Relaxed structures from a DFT study of the Al vacancy at the perfect basal screw dislocation in AlN (P63mc)

They can include metastable forms and reference structures, such as a clean host or a free molecule. Learned potentials proposed many of the starting structures, and made any amorphous part.

The defect in the dipole's cell (Al287N288, charge -2, net moment 1 μB), relaxed in r2SCAN:
575
Lattice="16.2484 -14.9327 1.5532 16.1962 14.9327 -1.5536 0 0 12.4276" pbc="T T T"
N 22.708 7.195 -0.661
Al 10.134 7.753 -0.598
Al 20.92 7.777 -0.486
N 20.933 9.676 -0.456
N 20.89 4.741 -0.407
Al 11.937 5.27 -0.388
N 11.928 7.159 -0.435
N 17.314 7.191 -0.37
Al 15.522 7.771 -0.36
N 15.53 9.663 -0.354
Al 11.942 10.239 -0.442
Al 17.322 10.259 -0.353
N 15.521 4.687 -0.288
Al 17.309 5.297 -0.302
N 17.325 12.155 -0.278
N 11.922 2.177 -0.167
Al 15.528 12.744 -0.249
N 17.3 2.205 -0.142
Al 15.516 2.791 -0.142
N 15.541 -0.302 0.118
Al 17.318 0.306 0.09
Al 11.96 0.276 0.157
N 3.775 2.199 0.195
Al 29.027 2.784 0.221
Al 15.566 -2.199 0.262
Al 21.002 -2.14 0.336
N 11.97 -2.811 0.358
N 10.203 -0.322 0.351
Al 10.182 -2.209 0.503
Al 24.943 0.278 0.451
N 25.29 2.176 0.505
Al 7.438 2.782 0.525
N 10.167 -5.281 0.632
Al 22.781 -4.641 0.624
N 22.789 -2.74 0.603
N 7.436 4.676 0.586
Al 25.403 5.239 0.623
N 26.4 -5.293 0.934
Al 6.537 -4.686 0.924
Al 23.524 2.743 0.923
N 23.597 4.665 0.921
N 9.215 7.156 0.94
Al 23.634 7.763 0.863
N 6.526 -2.781 0.961
Al 9.222 5.263 0.951
Al 26.439 -2.183 1.083
N 20.011 7.198 1.086
Al 12.832 7.756 1.125
N 12.844 9.643 1.12
Al 20.024 10.254 1.114
N 28.216 -2.809 1.221
Al 4.735 -2.207 1.175
N 9.175 2.172 1.232
N 12.84 4.672 1.191
Al 20.008 5.302 1.16
N 14.626 7.169 1.193
Al 18.219 7.777 1.174
N 18.227 9.672 1.19
Al 14.629 10.252 1.201
Al 6.484 0.317 1.31
N 20.006 2.231 1.306
N 18.215 4.704 1.251
Al 14.63 5.275 1.253
N 14.64 12.146 1.291
Al 18.226 12.741 1.282
N 4.725 -0.307 1.382
N 26.472 -0.316 1.372
N 14.621 2.188 1.431
Al 12.835 2.781 1.372
Al 18.219 2.802 1.38
N 31.776 -0.291 1.462
Al 1.114 0.302 1.477
Al 28.185 0.303 1.451
N 18.288 -0.274 1.636
Al 20.11 0.338 1.581
N 14.637 -12.734 1.698
Al 18.241 -12.133 1.716
N 12.875 -0.314 1.728
Al 14.652 0.289 1.653
N 14.668 -2.795 1.835
Al 18.286 -2.173 1.813
N 28.118 2.208 1.77
Al 4.681 2.806 1.79
N 12.865 -10.25 1.945
N 18.26 -10.234 1.855
Al 14.654 -9.659 1.872
Al 20.051 -9.636 1.936
N 14.661 -7.759 1.927
Al 18.266 -7.153 1.937
N 18.277 -5.258 1.92
Al 14.668 -4.692 1.92
N 20.077 -2.756 1.901
Al 12.875 -2.211 1.883
Al 9.225 0.259 1.897
N 6.435 2.169 1.947
N 20.058 -7.743 2.02
Al 12.859 -7.187 1.999
N 12.874 -5.288 2.004
Al 20.076 -4.654 1.983
Al 26.31 2.786 1.994
N 9.243 -2.786 2.103
N 23.973 -0.317 2.069
N 26.346 4.684 2.142
Al 6.504 5.27 2.128
N 9.226 -7.775 2.182
Al 23.673 -7.167 2.237
N 23.689 -5.272 2.203
Al 9.251 -4.69 2.196
Al 23.749 -2.181 2.187
N 22.723 7.177 2.437
N 7.456 -5.263 2.458
Al 25.492 -4.697 2.474
Al 7.459 -2.2 2.502
Al 22.719 5.267 2.497
Al 10.133 7.744 2.512
N 25.51 -2.825 2.582
N 22.665 2.187 2.634
N 10.15 4.667 2.552
Al 20.93 7.769 2.619
N 20.938 9.67 2.648
N 3.822 -2.781 2.73
N 7.508 -0.303 2.714
N 20.917 4.715 2.709
Al 11.938 5.267 2.718
N 11.928 7.156 2.67
N 17.32 7.181 2.734
Al 15.527 7.765 2.745
N 15.535 9.658 2.75
Al 11.939 10.23 2.669
Al 29.092 -2.19 2.811
Al 10.148 2.783 2.774
Al 20.912 2.812 2.835
N 15.531 4.682 2.817
Al 17.322 5.285 2.801
Al 17.325 10.257 2.753
N 17.329 12.152 2.828
N 11.923 2.176 2.938
Al 15.534 12.742 2.861
N 2.028 -0.292 3.002
N 29.101 -0.295 2.998
Al 3.808 0.308 2.984
Al 25.517 0.256 3.049
Al 30.87 0.299 3.045
N 17.322 2.202 2.961
Al 15.533 2.785 2.962
N 17.339 -12.731 3.244
N 15.582 -0.297 3.213
N 20.984 -0.283 3.218
Al 17.381 0.304 3.175
Al 15.543 -12.142 3.266
Al 11.963 0.276 3.265
Al 22.758 0.333 3.273
N 3.773 2.199 3.301
Al 29.042 2.782 3.336
N 15.564 -10.242 3.409
Al 17.355 -9.644 3.414
N 17.377 -2.772 3.382
Al 15.581 -2.196 3.364
N 20.956 -10.23 3.49
Al 11.945 -9.671 3.521
N 17.363 -7.747 3.483
Al 15.565 -7.167 3.478
N 15.577 -5.27 3.473
Al 17.374 -4.669 3.463
N 11.971 -2.81 3.466
Al 20.991 -2.176 3.461
N 10.205 -0.321 3.459
N 11.951 -7.766 3.562
Al 20.966 -7.153 3.591
N 20.974 -5.257 3.562
Al 11.966 -4.706 3.564
Al 10.184 -2.207 3.611
N 25.416 2.176 3.555
Al 7.438 2.782 3.631
Al 10.15 -7.187 3.715
N 10.168 -5.281 3.733
Al 22.775 -4.664 3.731
N 22.768 -2.774 3.696
N 7.434 4.675 3.693
Al 25.441 5.267 3.738
N 22.754 -7.768 3.764
N 26.397 -5.305 4.045
Al 6.536 -4.676 4.034
N 23.651 4.699 4.03
N 9.211 7.153 4.048
Al 23.643 7.765 3.966
N 6.524 -2.774 4.067
Al 23.654 2.795 4.087
Al 9.22 5.26 4.059
Al 26.417 -2.215 4.207
N 20.015 7.193 4.185
Al 12.836 7.748 4.229
N 12.85 9.63 4.222
Al 20.026 10.253 4.219
N 28.208 -2.818 4.336
Al 4.734 -2.202 4.282
N 9.174 2.172 4.338
N 12.841 4.671 4.297
Al 20.017 5.295 4.266
N 14.63 7.164 4.297
Al 18.223 7.771 4.278
N 18.23 9.668 4.295
Al 14.634 10.246 4.307
Al 6.483 0.317 4.417
N 20.005 2.215 4.435
N 18.222 4.7 4.358
Al 14.633 5.271 4.355
N 14.65 12.137 4.397
Al 18.23 12.74 4.389
N 26.457 -0.355 4.495
N 4.723 -0.304 4.487
N 14.625 2.186 4.53
Al 12.838 2.779 4.475
Al 18.226 2.798 4.493
N 31.791 -0.293 4.573
Al 1.124 0.304 4.585
Al 28.185 0.277 4.611
N 14.648 -12.732 4.807
Al 18.238 -12.132 4.821
N 12.887 -0.313 4.83
N 18.284 -0.283 4.758
Al 14.672 0.287 4.75
Al 20.081 0.324 4.758
N 14.677 -2.791 4.938
Al 18.284 -2.178 4.929
N 28.156 2.186 4.889
Al 4.68 2.805 4.896
N 12.867 -10.248 5.049
N 18.258 -10.233 4.961
Al 14.657 -9.658 4.977
Al 20.05 -9.635 5.044
N 14.664 -7.758 5.032
Al 18.264 -7.151 5.045
N 18.274 -5.256 5.028
Al 14.673 -4.689 5.026
N 20.073 -2.76 5.028
Al 12.881 -2.21 4.988
N 23.704 -0.276 5.031
Al 9.223 0.258 5.003
N 20.057 -7.742 5.13
Al 12.864 -7.182 5.105
N 12.878 -5.284 5.11
Al 20.074 -4.657 5.101
N 6.435 2.169 5.054
Al 26.363 2.765 5.1
N 9.243 -2.786 5.207
N 26.376 4.679 5.244
Al 6.503 5.268 5.237
N 9.241 -7.758 5.291
Al 23.665 -7.175 5.347
N 23.671 -5.284 5.313
Al 9.254 -4.69 5.301
Al 23.686 -2.162 5.272
N 22.72 7.2 5.532
N 7.458 -5.261 5.559
Al 25.467 -4.71 5.574
Al 7.459 -2.2 5.611
Al 22.728 5.299 5.591
Al 10.131 7.746 5.617
N 25.45 -2.838 5.669
N 22.677 2.222 5.717
N 10.15 4.667 5.659
Al 20.928 7.774 5.722
N 3.825 -2.782 5.835
N 7.505 -0.303 5.821
N 20.924 4.73 5.818
Al 11.937 5.267 5.823
N 11.928 7.157 5.776
N 17.319 7.181 5.836
Al 15.527 7.762 5.85
N 20.936 9.673 5.753
Al 11.948 10.207 5.775
Al 29.1 -2.204 5.927
Al 10.147 2.783 5.88
N 15.526 4.681 5.921
Al 17.317 5.285 5.902
N 15.537 9.654 5.856
Al 17.327 10.255 5.858
N 17.335 12.15 5.933
N 11.922 2.175 6.041
Al 20.925 2.823 5.953
Al 15.541 12.739 5.967
N 2.036 -0.293 6.109
N 29.137 -0.313 6.118
Al 25.324 0.234 6.126
Al 3.813 0.308 6.092
N 17.312 2.2 6.064
Al 15.528 2.784 6.065
Al 30.891 0.297 6.158
N 15.581 -0.297 6.323
Al 17.381 0.305 6.293
N 17.343 -12.73 6.354
Al 15.547 -12.141 6.378
N 20.966 -0.266 6.393
Al 11.961 0.275 6.364
N 3.775 2.199 6.409
N 15.564 -10.241 6.517
Al 17.355 -9.644 6.522
N 17.377 -2.771 6.497
Al 15.581 -2.195 6.475
Al 22.737 0.375 6.492
Al 29.045 2.771 6.459
N 20.955 -10.232 6.597
Al 11.962 -9.669 6.632
N 17.363 -7.747 6.591
Al 15.565 -7.168 6.587
N 15.578 -5.271 6.581
Al 17.375 -4.668 6.575
N 11.972 -2.809 6.569
Al 20.984 -2.159 6.593
N 10.203 -0.323 6.562
N 25.403 2.184 6.628
N 11.96 -7.764 6.669
Al 20.966 -7.148 6.703
N 20.973 -5.252 6.677
Al 11.969 -4.703 6.671
Al 10.183 -2.21 6.717
Al 7.438 2.781 6.74
Al 10.163 -7.176 6.825
N 10.171 -5.273 6.839
Al 22.772 -4.648 6.844
N 22.755 -2.758 6.813
N 7.436 4.674 6.801
Al 25.465 5.275 6.838
N 22.752 -7.771 6.876
N 26.393 -5.301 7.146
Al 6.539 -4.685 7.144
Al 23.653 2.879 7.145
N 23.683 4.777 7.095
Al 23.643 7.738 7.081
N 6.527 -2.78 7.175
N 26.603 -0.463 7.248
Al 9.221 5.262 7.166
N 9.213 7.156 7.156
Al 26.415 -2.294 7.262
N 20.006 7.207 7.285
Al 12.836 7.745 7.34
N 12.852 9.625 7.335
Al 20.025 10.248 7.328
N 28.222 -2.857 7.438
Al 4.736 -2.207 7.39
N 9.175 2.171 7.445
N 12.837 4.673 7.403
Al 19.998 5.313 7.365
N 14.63 7.164 7.404
Al 18.217 7.777 7.382
N 18.226 9.672 7.403
Al 14.635 10.243 7.412
Al 6.484 0.315 7.525
N 19.977 2.22 7.531
N 18.204 4.705 7.46
Al 14.628 5.272 7.459
N 14.655 12.132 7.5
Al 18.231 12.738 7.497
N 4.725 -0.307 7.595
N 14.613 2.188 7.632
Al 12.829 2.781 7.58
Al 18.209 2.803 7.594
N 31.811 -0.296 7.681
Al 1.135 0.304 7.693
Al 28.203 0.272 7.731
Al 14.648 0.288 7.847
N 14.656 -12.734 7.923
Al 18.241 -12.131 7.93
N 12.872 -0.314 7.932
N 18.28 -0.274 7.886
N 23.99 -0.232 7.948
Al 20.11 0.342 7.943
N 14.668 -2.797 8.04
Al 18.284 -2.17 8.047
N 28.129 2.17 8.006
Al 4.682 2.806 8.004
N 18.259 -10.233 8.068
Al 14.658 -9.661 8.089
N 14.663 -7.762 8.14
N 18.279 -5.256 8.136
Al 14.669 -4.692 8.132
Al 12.876 -2.21 8.093
Al 9.225 0.257 8.109
N 12.869 -10.258 8.166
Al 20.051 -9.635 8.152
N 20.058 -7.743 8.239
Al 12.863 -7.186 8.217
Al 18.267 -7.151 8.152
N 12.874 -5.287 8.22
Al 20.079 -4.64 8.217
N 20.077 -2.741 8.158
N 6.436 2.168 8.162
Al 26.31 2.707 8.22
N 9.243 -2.79 8.315
Al 6.506 5.271 8.345
N 9.259 -7.749 8.395
N 23.675 -5.28 8.418
Al 9.252 -4.696 8.41
Al 23.722 -2.075 8.35
N 26.358 4.646 8.366
Al 23.667 -7.169 8.455
N 22.714 7.163 8.643
N 7.459 -5.275 8.67
Al 25.469 -4.699 8.683
Al 7.459 -2.204 8.718
N 22.661 2.549 8.667
Al 22.706 5.207 8.691
Al 10.133 7.753 8.725
N 25.461 -2.834 8.762
N 10.15 4.667 8.766
Al 20.931 7.755 8.829
N 3.825 -2.786 8.944
N 7.506 -0.306 8.928
N 20.861 4.774 8.927
Al 11.937 5.268 8.932
N 11.928 7.157 8.886
N 17.315 7.189 8.944
N 20.935 9.664 8.862
Al 11.943 10.228 8.877
Al 29.106 -2.207 9.019
Al 10.147 2.783 8.988
Al 20.908 2.859 9.007
N 15.517 4.688 9.029
Al 17.308 5.295 9.005
Al 15.523 7.766 8.958
N 15.533 9.658 8.966
Al 17.323 10.258 8.966
N 17.331 12.152 9.041
Al 15.536 12.74 9.071
N 2.037 -0.294 9.221
N 29.171 -0.322 9.206
Al 3.814 0.307 9.201
N 11.922 2.176 9.151
N 17.282 2.208 9.166
Al 15.505 2.793 9.169
Al 30.903 0.298 9.257
N 15.533 -0.303 9.418
Al 17.306 0.31 9.371
N 17.348 -12.729 9.463
Al 15.552 -12.139 9.489
Al 11.959 0.274 9.473
N 3.777 2.199 9.517
N 15.567 -10.241 9.628
Al 17.357 -9.643 9.63
N 17.357 -2.787 9.594
Al 15.566 -2.2 9.578
N 20.98 -0.217 9.601
Al 24.941 0.318 9.633
Al 29.031 2.772 9.567
N 20.958 -10.231 9.704
Al 11.946 -9.686 9.746
N 17.362 -7.747 9.697
Al 15.562 -7.172 9.695
N 15.571 -5.277 9.688
Al 17.367 -4.677 9.677
N 11.971 -2.809 9.677
Al 21.01 -2.103 9.712
N 10.202 -0.324 9.671
N 11.956 -7.776 9.778
Al 20.972 -7.146 9.807
N 20.987 -5.252 9.78
Al 11.967 -4.704 9.779
Al 10.182 -2.212 9.824
N 25.306 2.214 9.8
Al 7.439 2.781 9.847
Al 10.162 -7.179 9.936
Al 22.782 -4.621 9.939
N 22.793 -2.718 9.92
N 7.437 4.674 9.908
N 22.758 -7.767 9.985
N 10.171 -5.275 9.951
Al 25.44 5.253 9.956
Al 6.537 -4.692 10.249
N 26.522 -0.381 10.232
Al 23.576 2.887 10.179
Al 23.635 7.729 10.175
N 26.397 -5.295 10.253
N 6.526 -2.784 10.283
Al 26.43 -2.193 10.32
N 23.644 4.779 10.269
Al 9.221 5.265 10.272
N 9.214 7.159 10.262
N 20.001 7.216 10.408
Al 12.833 7.755 10.447
N 12.846 9.639 10.442
Al 20.023 10.248 10.432
N 28.219 -2.833 10.535
Al 4.736 -2.208 10.497
N 12.838 4.673 10.512
Al 19.983 5.324 10.473
N 14.627 7.169 10.514
Al 18.212 7.781 10.493
N 18.222 9.675 10.512
Al 14.63 10.251 10.519
Al 6.485 0.315 10.632
N 9.176 2.171 10.553
N 19.923 2.238 10.616
N 18.188 4.723 10.572
Al 14.628 5.277 10.571
N 14.642 12.144 10.607
Al 18.228 12.739 10.604
N 4.726 -0.308 10.704
Al 28.13 0.268 10.736
N 14.616 2.188 10.748
Al 12.83 2.781 10.691
Al 18.167 2.832 10.691
N 31.799 -0.295 10.793
Al 1.128 0.303 10.803
Al 19.84 0.34 10.919
N 14.649 -12.731 11.027
Al 18.243 -12.132 11.038
N 12.871 -0.314 11.045
N 18.132 -0.308 10.964
Al 14.648 0.287 10.965
Al 18.26 -2.201 11.141
N 28.097 2.177 11.101
Al 4.683 2.806 11.111
N 18.261 -10.233 11.176
Al 14.654 -9.663 11.197
N 14.66 -7.763 11.249
N 18.272 -5.261 11.242
Al 14.666 -4.694 11.24
N 14.666 -2.796 11.152
N 20.058 -2.774 11.239
Al 12.873 -2.21 11.202
Al 9.225 0.257 11.217
N 12.864 -10.259 11.275
Al 20.052 -9.633 11.257
N 20.059 -7.741 11.343
Al 12.859 -7.191 11.325
Al 18.264 -7.154 11.259
N 12.873 -5.291 11.327
Al 20.074 -4.657 11.31
N 23.967 -0.298 11.311
Al 22.301 0.424 11.321
N 6.436 2.168 11.269
Al 26.274 2.704 11.341
N 9.242 -2.791 11.424
Al 6.507 5.273 11.448
N 9.25 -7.765 11.502
N 23.694 -5.251 11.522
Al 9.249 -4.698 11.518
Al 23.763 -2.168 11.499
N 26.344 4.638 11.485
Al 23.675 -7.153 11.558
N 7.456 -5.28 11.776
Al 25.499 -4.669 11.791
Al 7.459 -2.203 11.823
N 22.596 2.25 11.763
Al 22.698 5.293 11.816
N 25.529 -2.783 11.887
N 10.15 4.667 11.873
N 7.507 -0.305 12.035
N 3.823 -2.785 12.05
Al 29.09 -2.198 12.113
Al 10.147 2.783 12.095
Al 20.849 2.849 12.104
N 2.033 -0.294 12.328
N 29.084 -0.304 12.29
Al 3.811 0.307 12.308
N 20.909 -0.252 12.427
Al 30.858 0.294 12.351
N 17.344 -12.73 12.568
Al 15.548 -12.141 12.593
N 15.566 -10.243 12.734
Al 17.356 -9.645 12.737
N 17.359 -2.78 12.711
N 20.959 -10.229 12.811
N 17.362 -7.749 12.805
Al 15.563 -7.171 12.8
N 15.572 -5.274 12.795
Al 17.368 -4.675 12.786
Al 11.933 -9.687 12.851
N 11.946 -7.776 12.886
Al 20.971 -7.151 12.912
N 20.986 -5.256 12.883
Al 11.964 -4.706 12.886
Al 10.149 -7.186 13.042
N 22.76 -7.763 13.085
